Simulation summary

* CsAgZnTe$_2$ [Cmme, no. 67]: r2SCAN+rVV10 ΔE$_f$ -0.66 eV per atom
* Pa3Pt2P3 [R3m]: DFT-r2SCAN ΔE$_f$ -1.28 eV per atom
* K$_4$ZnO$_3$ [C2/m, no. 12]: DFT-r2SCAN ΔE$_f$ -1.29 eV per atom
* Ba2BiNbO6 [Fm-3m]: DFT-r2SCAN ΔE$_f$ -2.68 eV per atom
* NaAgCl$_2$ [P4/mmm, no. 123]: HSE06+D3 ΔE$_f$ -1.35 eV per atom
* Cs$_3$CuTiSe$_4$ [P2/c, no. 13]: DFT-r2SCAN ΔE$_f$ -1.31 eV per atom
* Li$_5$H$_4$F [R3m, no. 160]: DFT-r2SCAN ΔE$_f$ -0.97 eV per atom
* Hg3ZrSe2Cl6 [P21/c]: r2SCAN+rVV10 ΔE$_f$ -1.28 eV per atom
* TaNiGe [Pnma]: DFT-r2SCAN ΔE$_f$ -0.45 eV per atom
* Tc$_4$H$_3$ [Fd-3m, no. 227]: DFT-r2SCAN ΔE$_f$ 0.07 eV per atom
* RbKCu$_2$H$_4$ [Imm2, no. 44]: DFT-r2SCAN ΔE$_f$ -0.20 eV per atom
* scandium oxyiodide [Pmmn, no. 59]: r2SCAN+rVV10 ΔE$_f$ -2.81 eV per atom